Calculated properties

Li3Ga2 [R-3m], (0001) surface, 9.2 Å film by revPBE -> density of states within about 0.2 eV of the Fermi level 0.518 states/eV per atom
Co2HfSi2 [I4/mmm] by SCAN -> density of states within about 0.2 eV of the Fermi level 0.389 states/eV per atom
CoPtNi(100) surface [Imm2], film thickness 5.3 Å by DFT-PBE -> density of states within about 0.2 eV of the Fermi level 1.278 states/eV per atom, spin polarisation near the Fermi level -75.69 %, largest spin moment on one atom 2.067 μB
TiCrH [Amm2], (010) surface, 8.0 Å film by PW91 (remark: doubtful) -> density of states within about 0.2 eV of the Fermi level 0.933 states/eV per atom
PdPtAsI [R3m], nanosheet, 1 ML by PBE+D3(BJ) -> density of states within about 0.2 eV of the Fermi level 0.433 states/eV per atom
PdNi5, (100)-cut slab, approx. thickness: 8 Å, orientation: {110} (parent cubic basis) by PBE+rVV10L -> density of states within about 0.2 eV of the Fermi level 1.646 states/eV per atom, spin polarisation near the Fermi level -82.11 %, largest spin moment on one atom 0.791 μB
indium (In), (10-11)-cut slab, ca. 12 Å thick by DFT-PBE (remark: doubtful: the k-mesh, or the interpolation on it, may be too coarse) -> density of states within about 0.2 eV of the Fermi level 0.623 states/eV per atom
AlB2-type tantalum diboride by rev-vdW-DF2 -> density of states within about 0.2 eV of the Fermi level 0.334 states/eV per atom, mean Fermi velocity 8.737 10⁵ m/s